Computed values

hybrid DFT (HSE06) predicts that Sr8AuP5 (I-4) has a computed largest spacing between adjacent energy levels near the Fermi level of 1.642 eV and a computed highest occupied to lowest unoccupied eigenvalue gap of 1.642 eV.
SevenNet-l3i5 (machine-learned potential) gives DyCu2Si2 (I4/mmm) a volume per atom of 15.7 A^3/atom.
DFT (r2SCAN) gives the (100) facet of orthorhombic Al₃Ni₅ (Pbam) (4.9 Å film) a γ_surf of 2.40 J m⁻².
hybrid DFT (HSE06) predicts that neutral Bi_{Mg} (4-fold site) in monoclinic BiPdMg₄ (C2/c) (24-atom cell) has a D(E) averaged from about 0.4 eV below to about 0.4 eV above EF of 0.282 states/eV per atom.
DFT (PBEsol) predicts that the (010) surface of CoAu5In4 (Cm) (6.6 Å film) (remark: doubtful) has a net magnetization of 0.06 μB per atom.
BEEF-vdW gives As_{O} (next to 6 Sr) in cubic Sr₃BaO₄ (Pm-3m) (1 in 16) (remark: doubtful: differences from other cells or methods may come from unequal k-meshes, smearings or other settings) a highest spin magnetic moment among all atomic sites of 0.300 Bohr magnetons.
hybrid DFT (HSE06) predicts that Ti2RuNi2Al5 (P4/mmm) (remark: doubtful: it includes the strain energy of another functional's geometry) has an enthalpy of formation of -0.65 eV/atom.
DFT (r2SCAN) gives the (10-10) facet of trigonal GaNi₄Zr₂Sb (P-3m1) (10.7 Å film) a γ_surf of 2.30 J m⁻².